First-principles data

## HfCp2Me2 adsorbed on bare monoclinic WO3(001), coverage 0.92 per nm², reacted: split into HfC11H13 (on O) and CH3 (on O), 1 Hf-C bond opened
r2SCAN+rVV10 results
remark: not checked against measurements; electrons probably enter the slab's conduction band, so it's sensitive to the cell and method; other products may be lower
reactive adsorption energy from the gas (negative if exothermic): -2.74 eV

## cyclo[CCH2CHCHCHCHCH2CH](ads) → cyclo[CCH2CHCHCHCHCHCH](ads) + H(ads) on the Al-terminated (001) surface of θ-CuAl2
harmonic transition-state theory on optB88-vdW//rev-vdW-DF2 results
remark: the same calculation in rev-vdW-DF2 missed its lab check on barriers
200 °C forward rate constant, log10(k/s⁻¹): 3.2
300 °C forward rate constant, log10(k/s⁻¹): 4.8
400 °C forward rate constant, log10(k/s⁻¹): 6.0
base-10 logarithm of the per-site reverse rate constant in s⁻¹ at 300 °C and unit coverages: 4.8

## (10-14)[1-210] STGB in hcp Os
r²SCAN results
remark: not checked against measurements
interfacial work of separation: 5.38 J m-2

## gaseous C2H3Cl, name: chloroethylene
binary-encounter-Bethe (BEB) theory on Hartree-Fock orbitals with an ωB97M-V threshold results
maximum total electron-impact ionization cross section: 7.80 Å²

## the reaction AlH(CH3)Br* → Al(CH3)Br* + H* on Al-terminated Al3Ti(110)
RPBE//rev-vdW-DF2 results
remark: this method puts whole depositions too far uphill
reaction energy with each species adsorbed separately: 0.05 eV

## fluorinated w-ZnO(10-10) (11.9 F/nm²), reaction Zn* + 2 F* + 2 CH3CN(g) → Zn vacancy + ZnF2(CH3CN)2(g) at a top Zn atom (originally bonded to 4 F and 1 O), in-plane supercell area: 1.34 nm2
rev-vdW-DF2//r2SCAN+rVV10 results
remark: not checked against measurements; the surface is metastable, as it has a lower form
net reaction energy per atom removed: 1.27 eV

## H2SO4-mediated Si–N bond cleavage in the Si(OH)3-NH2 cluster model of SiN_x in water, 3 more waters included explicitly, 1 mol dm⁻³ etchant with its components already associated, proceeds associatively
PBE0-D3(BJ)/SMD//B3LYP-D4 results
remark: this method missed its lab check; ωB97M-V's Si-N barriers are far below those from measured etch rates
Gibbs free energy barrier at 25 °C (largest rise from the reactants or any preceding minimum): 29.8 kJ mol⁻¹
log10 of the reaction rate per bond in 1/s from the Eyring equation at 25 °C with the preassociated etchant complex at 1 M: 7.6

## MoO(OH)Cl2 on Si-terminated tetragonal MoSi2(112)
optB88-vdW//rev-vdW-DF2 results
remark: the same calculation in rev-vdW-DF2 missed its lab check
formation energy relative to Mo(s), HCl(g), H2O(g) and H2(g): -4.05 eV